Relaxed structures from a DFT study of these cases:
- a 2-atom Mg cluster on Cu(100)
- a single Mg adatom on Cu(100)
- a 3-atom Mg cluster on Cu(100)
- a 4-atom Mg cluster on Cu(100)

They can include metastable forms and reference structures, such as a clean host or a free molecule. Learned potentials proposed many of the starting structures, and made any amorphous part.

A slab (Cu80Mg), relaxed in r2SCAN+rVV10 with the first 32 atoms held:
81
Lattice="10.0709 0 0 0 10.0709 0 0 0 25.6" pbc="T T F"
Cu 0 0 2
Cu 2.518 0 2
Cu 5.035 0 2
Cu 7.553 0 2
Cu 0 2.518 2
Cu 2.518 2.518 2
Cu 5.035 2.518 2
Cu 7.553 2.518 2
Cu 0 5.035 2
Cu 2.518 5.035 2
Cu 5.035 5.035 2
Cu 7.553 5.035 2
Cu 0 7.553 2
Cu 2.518 7.553 2
Cu 5.035 7.553 2
Cu 7.553 7.553 2
Cu 1.259 1.259 3.78
Cu 3.777 1.259 3.78
Cu 6.294 1.259 3.78
Cu 8.812 1.259 3.78
Cu 1.259 3.777 3.78
Cu 3.777 3.777 3.78
Cu 6.294 3.777 3.78
Cu 8.812 3.777 3.78
Cu 1.259 6.294 3.78
Cu 3.777 6.294 3.78
Cu 6.294 6.294 3.78
Cu 8.812 6.294 3.78
Cu 1.259 8.812 3.78
Cu 3.777 8.812 3.78
Cu 6.294 8.812 3.78
Cu 8.812 8.812 3.78
Cu 0 0 5.57
Cu 2.518 0.001 5.566
Cu 5.035 0.001 5.566
Cu 7.553 0 5.57
Cu 0.001 2.518 5.57
Cu 2.518 2.517 5.566
Cu 5.035 2.517 5.566
Cu 7.553 2.518 5.57
Cu 0 5.036 5.567
Cu 2.513 5.031 5.56
Cu 5.04 5.031 5.561
Cu 7.554 5.036 5.566
Cu 0 7.553 5.566
Cu 2.513 7.557 5.56
Cu 5.04 7.558 5.561
Cu 7.554 7.553 5.566
Cu 3.776 6.294 7.318
Cu 1.264 1.259 7.361
Cu 3.777 1.259 7.36
Cu 6.29 1.259 7.362
Cu 8.812 1.259 7.358
Cu 1.261 3.779 7.359
Cu 3.777 3.781 7.352
Cu 6.292 3.779 7.358
Cu 8.812 3.781 7.362
Cu 1.264 6.294 7.353
Cu 6.29 6.294 7.351
Cu 8.812 6.294 7.361
Cu 1.261 8.81 7.359
Cu 3.777 8.807 7.352
Cu 6.292 8.81 7.358
Cu 8.812 8.807 7.362
Cu 0.001 0 9.085
Cu 7.553 -0.001 9.085
Cu 0.001 2.518 9.085
Cu 2.52 2.522 9.092
Cu 5.033 2.523 9.093
Cu 7.553 2.518 9.086
Cu 0.006 5.038 9.094
Cu 2.512 5.03 9.106
Cu 5.041 5.03 9.107
Cu 7.548 5.038 9.093
Cu 0.006 7.551 9.094
Cu 2.512 7.559 9.105
Cu 5.041 7.559 9.108
Cu 7.548 7.551 9.093
Cu 2.52 10.067 9.092
Cu 5.034 10.066 9.093
Mg 3.785 6.295 11.014

A slab (Cu80Mg), relaxed in r2SCAN+rVV10 with the first 32 atoms held:
81
Lattice="10.0709 0 0 0 10.0709 0 0 0 25.6" pbc="T T F"
Cu 0 0 2
Cu 2.518 0 2
Cu 5.035 0 2
Cu 7.553 0 2
Cu 0 2.518 2
Cu 2.518 2.518 2
Cu 5.035 2.518 2
Cu 7.553 2.518 2
Cu 0 5.035 2
Cu 2.518 5.035 2
Cu 5.035 5.035 2
Cu 7.553 5.035 2
Cu 0 7.553 2
Cu 2.518 7.553 2
Cu 5.035 7.553 2
Cu 7.553 7.553 2
Cu 1.259 1.259 3.78
Cu 3.777 1.259 3.78
Cu 6.294 1.259 3.78
Cu 8.812 1.259 3.78
Cu 1.259 3.777 3.78
Cu 3.777 3.777 3.78
Cu 6.294 3.777 3.78
Cu 8.812 3.777 3.78
Cu 1.259 6.294 3.78
Cu 3.777 6.294 3.78
Cu 6.294 6.294 3.78
Cu 8.812 6.294 3.78
Cu 1.259 8.812 3.78
Cu 3.777 8.812 3.78
Cu 6.294 8.812 3.78
Cu 8.812 8.812 3.78
Cu 0.001 0 5.568
Cu 2.518 0 5.568
Cu 0.002 2.517 5.565
Cu 2.516 2.517 5.566
Cu 5.032 2.514 5.564
Cu 7.556 2.514 5.564
Cu 0.002 5.036 5.566
Cu 2.516 5.036 5.566
Cu 5.032 5.039 5.564
Cu 7.556 5.039 5.564
Cu 0.001 7.554 5.568
Cu 2.518 7.553 5.568
Cu 5.035 7.555 5.566
Cu 7.554 7.555 5.566
Cu 5.035 10.069 5.566
Cu 7.553 10.069 5.565
Cu 6.294 1.26 7.348
Cu 3.778 3.777 7.349
Cu 6.294 3.776 7.327
Cu 8.811 3.777 7.347
Cu 6.294 6.293 7.349
Cu 1.259 1.261 7.357
Cu 3.778 1.26 7.355
Cu 8.812 1.259 7.353
Cu 1.259 3.777 7.356
Cu 1.259 6.291 7.358
Cu 3.778 6.293 7.355
Cu 8.811 6.294 7.354
Cu 1.259 8.812 7.359
Cu 3.78 8.812 7.358
Cu 6.294 8.812 7.356
Cu 8.81 8.812 7.357
Cu -0.001 0.001 9.083
Cu 2.52 0.001 9.083
Cu 5.039 -0.001 9.09
Cu 7.551 0 9.089
Cu 0 2.52 9.089
Cu 2.515 2.52 9.089
Cu 5.025 2.508 9.107
Cu 7.563 2.509 9.102
Cu 0.002 5.032 9.089
Cu 2.517 5.032 9.089
Cu 5.027 5.045 9.108
Cu 7.563 5.045 9.105
Cu 2.519 7.551 9.084
Cu 5.038 7.555 9.089
Cu 7.551 7.556 9.088
Cu 10.069 7.551 9.084
Mg 6.302 3.773 10.999

A slab (Cu80Mg), relaxed in RPBE with the first 32 atoms held:
81
Lattice="10.3891 0 0 0 10.3891 0 0 0 26.409" pbc="T T F"
Cu 0 0 2.063
Cu 2.598 0 2.063
Cu 5.194 0 2.063
Cu 7.792 0 2.063
Cu 0 2.598 2.063
Cu 2.598 2.598 2.063
Cu 5.194 2.598 2.063
Cu 7.792 2.598 2.063
Cu 0 5.194 2.063
Cu 2.598 5.194 2.063
Cu 5.194 5.194 2.063
Cu 7.792 5.194 2.063
Cu 0 7.792 2.063
Cu 2.598 7.792 2.063
Cu 5.194 7.792 2.063
Cu 7.792 7.792 2.063
Cu 1.299 1.299 3.9
Cu 3.896 1.299 3.9
Cu 6.493 1.299 3.9
Cu 9.091 1.299 3.9
Cu 1.299 3.896 3.9
Cu 3.896 3.896 3.9
Cu 6.493 3.896 3.9
Cu 9.091 3.896 3.9
Cu 1.299 6.493 3.9
Cu 3.896 6.493 3.9
Cu 6.493 6.493 3.9
Cu 9.091 6.493 3.9
Cu 1.299 9.091 3.9
Cu 3.896 9.091 3.9
Cu 6.493 9.091 3.9
Cu 9.091 9.091 3.9
Cu 0 0 5.743
Cu 2.598 0.001 5.739
Cu 5.194 0.001 5.739
Cu 7.791 0 5.743
Cu 0.001 2.598 5.743
Cu 2.598 2.597 5.739
Cu 5.194 2.597 5.739
Cu 7.792 2.598 5.743
Cu 0 5.195 5.74
Cu 2.593 5.19 5.733
Cu 5.199 5.19 5.734
Cu 7.793 5.195 5.74
Cu 0 7.791 5.74
Cu 2.593 7.796 5.733
Cu 5.199 7.796 5.734
Cu 7.793 7.792 5.739
Cu 3.896 6.493 7.545
Cu 1.304 1.299 7.59
Cu 3.896 1.299 7.589
Cu 6.489 1.299 7.59
Cu 9.09 1.299 7.586
Cu 1.301 3.898 7.587
Cu 3.896 3.901 7.58
Cu 6.491 3.898 7.587
Cu 9.091 3.901 7.59
Cu 1.304 6.493 7.581
Cu 6.488 6.493 7.58
Cu 9.091 6.493 7.589
Cu 1.301 9.088 7.587
Cu 3.896 9.086 7.58
Cu 6.491 9.088 7.586
Cu 9.091 9.086 7.59
Cu 0.001 0 9.36
Cu 7.792 -0.001 9.361
Cu 0.001 2.598 9.36
Cu 2.6 2.602 9.368
Cu 5.193 2.603 9.369
Cu 7.792 2.598 9.361
Cu 0.006 5.197 9.37
Cu 2.591 5.189 9.382
Cu 5.2 5.189 9.384
Cu 7.787 5.197 9.369
Cu 0.006 7.79 9.37
Cu 2.591 7.798 9.382
Cu 5.2 7.798 9.384
Cu 7.787 7.79 9.369
Cu 2.6 10.385 9.368
Cu 5.193 10.384 9.369
Mg 3.904 6.494 11.351

A slab (Cu80Mg), relaxed in PBEsol with the first 32 atoms held:
81
Lattice="10.08 0 0 0 10.08 0 0 0 25.623" pbc="T T F"
Cu 0 0 2.002
Cu 2.52 0 2.002
Cu 5.04 0 2.002
Cu 7.56 0 2.002
Cu 0 2.52 2.002
Cu 2.52 2.52 2.002
Cu 5.04 2.52 2.002
Cu 7.56 2.52 2.002
Cu 0 5.04 2.002
Cu 2.52 5.04 2.002
Cu 5.04 5.04 2.002
Cu 7.56 5.04 2.002
Cu 0 7.56 2.002
Cu 2.52 7.56 2.002
Cu 5.04 7.56 2.002
Cu 7.56 7.56 2.002
Cu 1.26 1.26 3.783
Cu 3.78 1.26 3.783
Cu 6.3 1.26 3.783
Cu 8.82 1.26 3.783
Cu 1.26 3.78 3.783
Cu 3.78 3.78 3.783
Cu 6.3 3.78 3.783
Cu 8.82 3.78 3.783
Cu 1.26 6.3 3.783
Cu 3.78 6.3 3.783
Cu 6.3 6.3 3.783
Cu 8.82 6.3 3.783
Cu 1.26 8.82 3.783
Cu 3.78 8.82 3.783
Cu 6.3 8.82 3.783
Cu 8.82 8.82 3.783
Cu 0 0 5.573
Cu 2.521 0 5.569
Cu 5.04 0.001 5.569
Cu 7.559 0 5.573
Cu 0.001 2.521 5.573
Cu 2.521 2.52 5.569
Cu 5.04 2.519 5.569
Cu 7.56 2.521 5.573
Cu 0 5.04 5.57
Cu 2.515 5.036 5.563
Cu 5.044 5.035 5.564
Cu 7.561 5.04 5.569
Cu 0 7.559 5.569
Cu 2.515 7.564 5.563
Cu 5.044 7.564 5.563
Cu 7.561 7.56 5.569
Cu 3.78 6.3 7.321
Cu 1.265 1.26 7.365
Cu 3.78 1.26 7.364
Cu 6.295 1.26 7.365
Cu 8.82 1.26 7.361
Cu 1.262 3.782 7.362
Cu 3.78 3.785 7.355
Cu 6.298 3.782 7.362
Cu 8.82 3.785 7.365
Cu 1.265 6.3 7.356
Cu 6.295 6.3 7.355
Cu 8.82 6.3 7.364
Cu 1.262 8.818 7.362
Cu 3.78 8.815 7.355
Cu 6.298 8.818 7.362
Cu 8.82 8.815 7.365
Cu 0 0 9.085
Cu 7.56 -0.001 9.086
Cu 0.001 2.52 9.086
Cu 2.522 2.524 9.093
Cu 5.038 2.525 9.093
Cu 7.56 2.521 9.086
Cu 0.006 5.042 9.095
Cu 2.514 5.034 9.106
Cu 5.046 5.034 9.108
Cu 7.555 5.042 9.093
Cu 0.006 7.558 9.095
Cu 2.514 7.566 9.106
Cu 5.046 7.566 9.108
Cu 7.555 7.558 9.093
Cu 2.522 10.076 9.093
Cu 5.038 10.075 9.093
Mg 3.788 6.3 11.016

A slab (Cu80Mg2), relaxed in r2SCAN+rVV10 with the first 32 atoms held:
82
Lattice="10.0709 0 0 0 10.0709 0 0 0 25.6" pbc="T T F"
Cu 0 0 2
Cu 2.518 0 2
Cu 5.035 0 2
Cu 7.553 0 2
Cu 0 2.518 2
Cu 2.518 2.518 2
Cu 5.035 2.518 2
Cu 7.553 2.518 2
Cu 0 5.035 2
Cu 2.518 5.035 2
Cu 5.035 5.035 2
Cu 7.553 5.035 2
Cu 0 7.553 2
Cu 2.518 7.553 2
Cu 5.035 7.553 2
Cu 7.553 7.553 2
Cu 1.259 1.259 3.78
Cu 3.777 1.259 3.78
Cu 6.294 1.259 3.78
Cu 8.812 1.259 3.78
Cu 1.259 3.777 3.78
Cu 3.777 3.777 3.78
Cu 6.294 3.777 3.78
Cu 8.812 3.777 3.78
Cu 1.259 6.294 3.78
Cu 3.777 6.294 3.78
Cu 6.294 6.294 3.78
Cu 8.812 6.294 3.78
Cu 1.259 8.812 3.78
Cu 3.777 8.812 3.78
Cu 6.294 8.812 3.78
Cu 8.812 8.812 3.78
Cu 0 0.004 5.566
Cu 2.518 0 5.567
Cu 5.031 0.004 5.563
Cu 7.555 0.002 5.568
Cu 0 2.518 5.572
Cu 2.514 2.518 5.566
Cu 5.035 2.518 5.565
Cu 7.557 2.518 5.566
Cu 0 5.032 5.566
Cu 2.516 5.034 5.569
Cu 5.04 5.032 5.564
Cu 7.553 5.035 5.567
Cu 7.557 7.549 5.563
Cu 0 7.553 5.564
Cu 2.514 7.557 5.563
Cu 5.035 7.553 5.553
Cu 3.781 6.299 7.33
Cu 6.29 8.808 7.33
Cu 1.26 1.258 7.368
Cu 3.775 1.262 7.354
Cu 6.293 1.257 7.353
Cu 8.809 1.256 7.363
Cu 1.262 3.78 7.363
Cu 3.778 3.779 7.353
Cu 6.297 3.774 7.354
Cu 8.811 3.777 7.368
Cu 1.261 6.296 7.353
Cu 6.292 6.297 7.35
Cu 8.815 6.292 7.354
Cu 1.256 8.814 7.354
Cu 3.779 8.809 7.35
Cu 8.81 8.81 7.353
Cu 2.518 -0.001 9.09
Cu 5.024 0.017 9.098
Cu 0 2.518 9.088
Cu 2.522 2.526 9.092
Cu 5.035 2.518 9.094
Cu 7.549 2.509 9.092
Cu 0.009 5.04 9.092
Cu 2.52 5.037 9.115
Cu 5.047 5.019 9.098
Cu 7.553 5.036 9.09
Cu 7.57 7.542 9.098
Cu 0 7.553 9.094
Cu 2.501 7.565 9.098
Cu 5.035 7.553 9.112
Cu 7.551 10.069 9.115
Cu 10.063 10.066 9.092
Mg 3.828 6.345 11.009
Mg 6.243 8.761 11.009

A slab (Cu80Mg2), relaxed in r2SCAN+rVV10 with the first 32 atoms held:
82
Lattice="10.0709 0 0 0 10.0709 0 0 0 25.6" pbc="T T F"
Cu 0 0 2
Cu 2.518 0 2
Cu 5.035 0 2
Cu 7.553 0 2
Cu 0 2.518 2
Cu 2.518 2.518 2
Cu 5.035 2.518 2
Cu 7.553 2.518 2
Cu 0 5.035 2
Cu 2.518 5.035 2
Cu 5.035 5.035 2
Cu 7.553 5.035 2
Cu 0 7.553 2
Cu 2.518 7.553 2
Cu 5.035 7.553 2
Cu 7.553 7.553 2
Cu 1.259 1.259 3.78
Cu 3.777 1.259 3.78
Cu 6.294 1.259 3.78
Cu 8.812 1.259 3.78
Cu 1.259 3.777 3.78
Cu 3.777 3.777 3.78
Cu 6.294 3.777 3.78
Cu 8.812 3.777 3.78
Cu 1.259 6.294 3.78
Cu 3.777 6.294 3.78
Cu 6.294 6.294 3.78
Cu 8.812 6.294 3.78
Cu 1.259 8.812 3.78
Cu 3.777 8.812 3.78
Cu 6.294 8.812 3.78
Cu 8.812 8.812 3.78
Cu 7.553 0.001 5.568
Cu 2.518 2.514 5.555
Cu 5.041 2.518 5.571
Cu 7.553 2.514 5.558
Cu 10.066 2.518 5.571
Cu 2.518 5.039 5.555
Cu 5.041 5.035 5.571
Cu 7.553 5.039 5.558
Cu 10.066 5.035 5.571
Cu 2.518 7.562 5.562
Cu 5.039 7.555 5.567
Cu 7.553 7.552 5.568
Cu 10.068 7.555 5.567
Cu 2.518 10.062 5.562
Cu 5.039 10.069 5.567
Cu 10.068 10.069 5.567
Cu 1.265 1.256 7.343
Cu 3.771 1.256 7.343
Cu 1.265 3.777 7.332
Cu 3.77 3.777 7.332
Cu 1.265 6.298 7.343
Cu 3.771 6.298 7.343
Cu 6.302 1.266 7.361
Cu 8.805 1.266 7.36
Cu 6.314 3.777 7.355
Cu 8.793 3.777 7.354
Cu 6.302 6.288 7.361
Cu 8.805 6.288 7.361
Cu 1.256 8.812 7.362
Cu 3.78 8.812 7.362
Cu 6.299 8.812 7.363
Cu 8.808 8.812 7.363
Cu 0 0.006 9.085
Cu 2.518 0.004 9.08
Cu 5.036 0.006 9.085
Cu 7.553 0.003 9.098
Cu 0.034 2.505 9.069
Cu 2.518 2.525 9.095
Cu 5.001 2.505 9.069
Cu 0.034 5.048 9.069
Cu 2.518 5.028 9.095
Cu 5.001 5.048 9.07
Cu 0 7.548 9.085
Cu 2.518 7.549 9.08
Cu 5.036 7.548 9.085
Cu 7.553 7.551 9.098
Cu 7.553 2.498 9.177
Cu 7.553 5.056 9.177
Mg 6.053 3.776 11.019
Mg 9.055 3.777 11.02

A slab (Cu80Mg2), relaxed in r2SCAN+rVV10 with the first 32 atoms held:
82
Lattice="10.0709 0 0 0 10.0709 0 0 0 25.6" pbc="T T F"
Cu 0 0 2
Cu 2.518 0 2
Cu 5.035 0 2
Cu 7.553 0 2
Cu 0 2.518 2
Cu 2.518 2.518 2
Cu 5.035 2.518 2
Cu 7.553 2.518 2
Cu 0 5.035 2
Cu 2.518 5.035 2
Cu 5.035 5.035 2
Cu 7.553 5.035 2
Cu 0 7.553 2
Cu 2.518 7.553 2
Cu 5.035 7.553 2
Cu 7.553 7.553 2
Cu 1.259 1.259 3.78
Cu 3.777 1.259 3.78
Cu 6.294 1.259 3.78
Cu 8.812 1.259 3.78
Cu 1.259 3.777 3.78
Cu 3.777 3.777 3.78
Cu 6.294 3.777 3.78
Cu 8.812 3.777 3.78
Cu 1.259 6.294 3.78
Cu 3.777 6.294 3.78
Cu 6.294 6.294 3.78
Cu 8.812 6.294 3.78
Cu 1.259 8.812 3.78
Cu 3.777 8.812 3.78
Cu 6.294 8.812 3.78
Cu 8.812 8.812 3.78
Cu 7.554 0 5.566
Cu 0 2.517 5.564
Cu 2.513 2.522 5.561
Cu 5.036 2.519 5.551
Cu 7.558 2.514 5.562
Cu 0.001 5.039 5.566
Cu 2.517 5.035 5.566
Cu 5.032 5.04 5.563
Cu 7.555 5.037 5.568
Cu 0 7.553 5.572
Cu 2.513 7.552 5.564
Cu 5.035 7.553 5.563
Cu 7.557 7.553 5.564
Cu 0 10.067 5.565
Cu 2.515 10.069 5.567
Cu 5.04 10.067 5.562
Cu 3.78 1.263 7.325
Cu 6.293 1.262 7.347
Cu 3.779 3.775 7.348
Cu 6.291 3.773 7.329
Cu 3.777 8.812 7.349
Cu 1.261 1.26 7.353
Cu 8.814 1.256 7.354
Cu 1.257 3.777 7.354
Cu 8.81 3.775 7.352
Cu 1.259 6.293 7.367
Cu 3.774 6.297 7.353
Cu 6.293 6.293 7.352
Cu 8.808 6.291 7.361
Cu 1.262 8.815 7.362
Cu 6.297 8.809 7.351
Cu 8.81 8.812 7.366
Cu 0.007 0.003 9.089
Cu 2.521 0 9.113
Cu 7.55 0 9.09
Cu -0.001 2.517 9.092
Cu 2.504 2.527 9.095
Cu 5.037 2.521 9.109
Cu 7.568 2.507 9.099
Cu 2.518 5.034 9.088
Cu 7.551 5.033 9.115
Cu 10.061 5.031 9.09
Cu 5.025 5.054 9.095
Cu 7.548 7.544 9.09
Cu -0.001 7.552 9.086
Cu 2.521 7.561 9.09
Cu 5.035 7.556 9.093
Cu 5.047 10.054 9.091
Mg 3.843 1.303 11.004
Mg 6.242 3.727 11.012

A slab (Cu80Mg2), relaxed in RPBE with the first 32 atoms held:
82
Lattice="10.3891 0 0 0 10.3891 0 0 0 26.409" pbc="T T F"
Cu 0 0 2.063
Cu 2.598 0 2.063
Cu 5.194 0 2.063
Cu 7.792 0 2.063
Cu 0 2.598 2.063
Cu 2.598 2.598 2.063
Cu 5.194 2.598 2.063
Cu 7.792 2.598 2.063
Cu 0 5.194 2.063
Cu 2.598 5.194 2.063
Cu 5.194 5.194 2.063
Cu 7.792 5.194 2.063
Cu 0 7.792 2.063
Cu 2.598 7.792 2.063
Cu 5.194 7.792 2.063
Cu 7.792 7.792 2.063
Cu 1.299 1.299 3.9
Cu 3.896 1.299 3.9
Cu 6.493 1.299 3.9
Cu 9.091 1.299 3.9
Cu 1.299 3.896 3.9
Cu 3.896 3.896 3.9
Cu 6.493 3.896 3.9
Cu 9.091 3.896 3.9
Cu 1.299 6.493 3.9
Cu 3.896 6.493 3.9
Cu 6.493 6.493 3.9
Cu 9.091 6.493 3.9
Cu 1.299 9.091 3.9
Cu 3.896 9.091 3.9
Cu 6.493 9.091 3.9
Cu 9.091 9.091 3.9
Cu -0.001 0.003 5.738
Cu 2.596 0.001 5.739
Cu 5.189 0.005 5.734
Cu 7.794 0.002 5.739
Cu 0 2.598 5.746
Cu 2.594 2.598 5.738
Cu 5.195 2.597 5.737
Cu 7.795 2.597 5.738
Cu 0.001 5.192 5.738
Cu 2.595 5.193 5.739
Cu 5.2 5.189 5.734
Cu 7.793 5.194 5.739
Cu 0 7.792 5.737
Cu 2.592 7.797 5.734
Cu 5.195 7.792 5.723
Cu 7.797 7.787 5.734
Cu 3.899 6.496 7.547
Cu 6.49 9.088 7.547
Cu 1.298 1.3 7.591
Cu 3.895 1.302 7.58
Cu 6.492 1.293 7.58
Cu 9.082 1.29 7.594
Cu 1.308 3.905 7.594
Cu 3.897 3.902 7.58
Cu 6.495 3.893 7.58
Cu 9.091 3.895 7.591
Cu 1.305 6.495 7.58
Cu 6.493 6.494 7.572
Cu 9.094 6.492 7.58
Cu 1.296 9.092 7.58
Cu 3.897 9.09 7.572
Cu 9.084 9.089 7.58
Cu 2.596 0.001 9.359
Cu 5.183 0.015 9.375
Cu 0 2.598 9.358
Cu 2.602 2.61 9.362
Cu 5.195 2.597 9.364
Cu 7.787 2.585 9.362
Cu 0.012 5.199 9.362
Cu 2.61 5.207 9.407
Cu 5.207 5.179 9.376
Cu 7.793 5.193 9.359
Cu 0 7.792 9.364
Cu 2.582 7.804 9.375
Cu 5.194 7.792 9.36
Cu 7.807 7.78 9.376
Cu 7.78 10.377 9.407
Cu 10.377 10.385 9.362
Mg 3.993 6.59 11.337
Mg 6.396 8.994 11.337

A slab (Cu80Mg2), relaxed in PBEsol with the first 32 atoms held:
82
Lattice="10.08 0 0 0 10.08 0 0 0 25.623" pbc="T T F"
Cu 0 0 2.002
Cu 2.52 0 2.002
Cu 5.04 0 2.002
Cu 7.56 0 2.002
Cu 0 2.52 2.002
Cu 2.52 2.52 2.002
Cu 5.04 2.52 2.002
Cu 7.56 2.52 2.002
Cu 0 5.04 2.002
Cu 2.52 5.04 2.002
Cu 5.04 5.04 2.002
Cu 7.56 5.04 2.002
Cu 0 7.56 2.002
Cu 2.52 7.56 2.002
Cu 5.04 7.56 2.002
Cu 7.56 7.56 2.002
Cu 1.26 1.26 3.783
Cu 3.78 1.26 3.783
Cu 6.3 1.26 3.783
Cu 8.82 1.26 3.783
Cu 1.26 3.78 3.783
Cu 3.78 3.78 3.783
Cu 6.3 3.78 3.783
Cu 8.82 3.78 3.783
Cu 1.26 6.3 3.783
Cu 3.78 6.3 3.783
Cu 6.3 6.3 3.783
Cu 8.82 6.3 3.783
Cu 1.26 8.82 3.783
Cu 3.78 8.82 3.783
Cu 6.3 8.82 3.783
Cu 8.82 8.82 3.783
Cu 0 0.004 5.569
Cu 2.52 0 5.57
Cu 5.036 0.004 5.566
Cu 7.561 0.002 5.571
Cu 0 2.52 5.575
Cu 2.517 2.52 5.569
Cu 5.04 2.52 5.568
Cu 7.563 2.521 5.569
Cu 0 5.037 5.569
Cu 2.519 5.039 5.572
Cu 5.044 5.037 5.567
Cu 7.56 5.04 5.57
Cu 0 7.56 5.568
Cu 2.517 7.564 5.566
Cu 5.04 7.56 5.556
Cu 7.563 7.556 5.566
Cu 3.784 6.304 7.334
Cu 6.296 8.816 7.334
Cu 1.261 1.259 7.371
Cu 3.778 1.263 7.358
Cu 6.298 1.258 7.356
Cu 8.817 1.257 7.366
Cu 1.263 3.783 7.366
Cu 3.782 3.782 7.357
Cu 6.302 3.777 7.358
Cu 8.819 3.781 7.371
Cu 1.262 6.302 7.356
Cu 6.297 6.303 7.354
Cu 8.823 6.298 7.358
Cu 1.258 8.822 7.358
Cu 3.783 8.817 7.354
Cu 8.818 8.818 7.356
Cu 2.521 -0.001 9.091
Cu 5.029 0.017 9.098
Cu 0 2.52 9.088
Cu 2.525 2.529 9.092
Cu 5.04 2.52 9.095
Cu 7.556 2.512 9.092
Cu 0.009 5.045 9.092
Cu 2.522 5.042 9.116
Cu 5.051 5.023 9.098
Cu 7.559 5.041 9.091
Cu 7.577 7.549 9.098
Cu 0 7.56 9.095
Cu 2.503 7.571 9.098
Cu 5.04 7.56 9.113
Cu 7.558 10.078 9.116
Cu 10.072 10.075 9.092
Mg 3.831 6.351 11.011
Mg 6.248 8.769 11.011

A slab (Cu80Mg3), relaxed in r2SCAN+rVV10 with the first 32 atoms held:
83
Lattice="10.0709 0 0 0 10.0709 0 0 0 25.6" pbc="T T F"
Cu 0 0 2
Cu 2.518 0 2
Cu 5.035 0 2
Cu 7.553 0 2
Cu 0 2.518 2
Cu 2.518 2.518 2
Cu 5.035 2.518 2
Cu 7.553 2.518 2
Cu 0 5.035 2
Cu 2.518 5.035 2
Cu 5.035 5.035 2
Cu 7.553 5.035 2
Cu 0 7.553 2
Cu 2.518 7.553 2
Cu 5.035 7.553 2
Cu 7.553 7.553 2
Cu 1.259 1.259 3.78
Cu 3.777 1.259 3.78
Cu 6.294 1.259 3.78
Cu 8.812 1.259 3.78
Cu 1.259 3.777 3.78
Cu 3.777 3.777 3.78
Cu 6.294 3.777 3.78
Cu 8.812 3.777 3.78
Cu 1.259 6.294 3.78
Cu 3.777 6.294 3.78
Cu 6.294 6.294 3.78
Cu 8.812 6.294 3.78
Cu 1.259 8.812 3.78
Cu 3.777 8.812 3.78
Cu 6.294 8.812 3.78
Cu 8.812 8.812 3.78
Cu 0.004 -0.001 5.564
Cu 2.517 0.001 5.567
Cu 5.031 0.004 5.564
Cu 0.001 2.519 5.573
Cu 2.513 2.522 5.565
Cu 5.035 2.519 5.567
Cu 7.552 2.522 5.564
Cu 0.005 5.031 5.565
Cu 2.517 5.034 5.573
Cu 5.036 5.032 5.564
Cu 7.554 5.034 5.567
Cu 7.557 7.549 5.564
Cu 0.001 7.552 5.567
Cu 2.514 7.554 5.564
Cu 5.039 7.557 5.558
Cu 7.55 10.068 5.558
Cu 8.803 1.25 7.335
Cu 3.786 6.304 7.335
Cu 6.294 8.812 7.335
Cu 1.253 1.262 7.364
Cu 3.769 1.267 7.353
Cu 6.294 1.257 7.351
Cu 1.259 3.777 7.374
Cu 3.774 3.782 7.364
Cu 6.294 3.777 7.353
Cu 8.815 3.771 7.364
Cu 1.264 6.292 7.364
Cu 6.295 6.296 7.351
Cu 8.82 6.287 7.353
Cu 1.259 8.812 7.353
Cu 3.779 8.812 7.351
Cu 8.81 8.812 7.351
Cu 2.511 0.003 9.093
Cu 5.015 0.021 9.09
Cu 2.51 2.526 9.101
Cu 5.032 2.524 9.093
Cu 7.538 2.523 9.101
Cu 10.061 2.508 9.127
Cu 0.008 5.028 9.101
Cu 2.528 5.046 9.127
Cu 5.051 5.03 9.101
Cu 7.556 5.029 9.093
Cu 7.574 7.532 9.091
Cu 0.006 7.55 9.093
Cu 2.513 7.569 9.101
Cu 5.053 7.571 9.126
Cu 0.005 10.056 9.101
Cu 7.535 10.053 9.126
Mg 8.727 1.174 11.027
Mg 3.862 6.38 11.027
Mg 6.295 8.812 11.042
